Simulation summary

When Li2TlVSe4 in I-42m, No. 121 is calculated with HSE, the computed band gap is 1.45 eV.
When La2MnNi2 in Immm, No. 71 is calculated with r²SCAN, the formation energy is -0.19 eV/atom.
We ran r2SCAN shifted to the HSE06 gap on Rb2Ag(CO3)2 in C2/m, No. 12 and found that its refractive index at 589 nm (along b) is 1.37, its refractive index at 589 nm (along a) is 1.63 and its refractive index at 589 nm (perpendicular to the ab plane) is 1.87.
When Sc2GeAt2 in R-3m, No. 166 is calculated with r2SCAN+rVV10 shifted to the HSE06 gap, the refractive index at 589 nm (across c) is 1.85 and the refractive index at 589 nm (along c) is 3.55.
We ran r2SCAN+U+rVV10 on Cs3Hg2MnCl9 in R-3m, No. 166 and found that its largest spin moment within a sphere is 4.50 μB.
We ran r²SCAN on Ca4PuH10 in R-3m, No. 166 and found that its interband onset is 0.38 eV, its sunlight absorbed by an opaque piece is 84 %, its daylight through a 10 nm film is 85 %, its width of hyperbolic range is 0.00 eV and its mean interband ε2 from 800 to 2500 nm is 2.5.
We ran r2SCAN+U on SrCa3Cu2O6 in Cm, No. 8 and found that its field gradient Vzz (Sr) is 1.70 ×10²¹ V/m², its field gradient's asymmetry (Sr) is 0.14, its quadrupole coupling size (Sr) is 12.6 MHz and its highest NQR line (Sr) is 2.09 MHz.
We ran r2SCAN+U+rVV10 on Tl5MnBr8 in C2, No. 5 and found that its nearest neighbours (Mn–Br) is 2.58 Å and its nearest neighbours (Tl–Br) is 2.69 Å.
When Sr2AgIn3Al4 in P-4m2, No. 115 is calculated with r²SCAN, the mean Bader charge (Sr) is 1.37 e, the mean Bader charge (Ag) is -1.02 e, the mean Bader charge (In) is -1.23 e and the mean Bader charge (Al) is 0.49 e.
We ran r²SCAN on Ho5Co2Bi in I4/mcm (remark: 4f moments left out) and found that its log moment slope with log volume is 2.61 and its hydrostatic bulk modulus is 57.0 GPa.
When LaPd2Al2 in I4/mmm, No. 139 is calculated with r²SCAN, the interband ε2 (0.5 eV) is 70, the interband ε2 (0.75 eV) is 36, the interband ε2 (1 eV) is 30, the interband ε2 (1.25 eV) is 25, the interband ε2 (1.5 eV) is 20 and the interband ε2 (2 eV) is 9.9.
We ran r²SCAN on GeO2 in C222_1, No. 20 and found that its distance to the next valence band is 0.06 eV.